DFT results

- BeTe3Zn2 in P3m1, at 0.5 GPa: DFT-PBEsol volume per atom 25.8 A^3/atom